Computed values

Compound; Symmetry; Case; Method; Remark; Result
NbInSi2(11-20) surface; R3m, #160; 5.2 Å thick; DFT-PBEsol; -; "nearest-neighbor distance averaged over all atoms 2.520 Å; film thickness (nucleus to nucleus) 4.189 Å; minimum nearest-neighbour distance 2.375 Å"
GeSb2Se2Te2; -; neutral germanium on the antimony site (GeSb) (next to 6 Te) in a sheet, 28-atom supercell; DFT-HSE06; -; "calculated largest gap near EF 0.794 eV; calculated energy separation between the highest filled and lowest empty states 0.000 eV; cell spin magnetic moment 1 μ_B; maximum local spin moment 0.140 μ_B"
Li3PS4; I-42m; (100) surface, 11.1 Å film; PW91; -; IP 5.48 eV
Co2NiSiGe(11-20) surface; P3m1, #156; 5.7 Å thick; DFT-PBEsol; -; WF 4.92 eV
AgPb; Pm-3m; -; PET-OMat-S (machine-learned potential); -; mean atomic volume 24.5 A^3/atom
BiTlCl4(010) surface; Cmmm, #65; 15.2 Å thick; DFT-PBEsol; -; surface energy per unit area 0.03 J/m²
lead sulfite (PbSO3); Pnma, #62; (001) slab, 13.5 Å thick; DFT (LDA); -; electron affinity (EA) 2.99 eV
ordered Hg0.4Zn0.6S0.4Se0.6; Cm, #8; neutral mercury-site vacancy (VHg) (next to 1 S and 3 Se), 30-atom host supercell, chemical potentials taken from the elemental phases; MACE-MPA-0 (machine-learned potential); -; formation energy 1.18 eV
Mo3W2Nb(100) surface; C2/m, #12; 4.7 Å thick; DFT-PBEsol; -; WF 4.18 eV
trigonal Te; P3121; (0001) surface, 11.9 Å film; SCAN; doubtful: it includes the strain energy of another functional's geometry; surface energy per unit area 0.40 J/m²
ordered Si0.5Sn0.5(0001) surface; P6_3/mmc, #194; H-terminated 20.7 Å slab; DFT-PBE; -; electron affinity (EA) 4.11 eV
SnGeH; -; nanosheet; DFT-PBE; doubtful; WF 4.33 eV
PtNi3; -; (111) film, about 8 Å thick; DFT-PBEsol; -; WF 5.32 eV
WTa2CN2(010) surface; Amm2, #38; 4.4 Å thick; DFT-PBEsol; -; density of electronic states g(E) within roughly 0.2 eV on either side of the Fermi level 0.873 states/eV per atom
ordered Sc0.5Ga0.25Al0.25N; I-4, #82; -; PET-OMat-S (machine-learned potential); -; "Voigt–Reuss–Hill shear modulus 62.09 GPa; VRH Young's modulus 164.3 GPa; single-crystal elastic constant C11 212.5 GPa; single-crystal elastic constant C12 125.5 GPa; single-crystal elastic constant C13 130.6 GPa; single-crystal elastic constant C33 193.4 GPa"
B1 lithium chloride(001) surface; -; 12.9 Å thick; DFT-PBE; -; surface energy per unit area 0.12 J/m²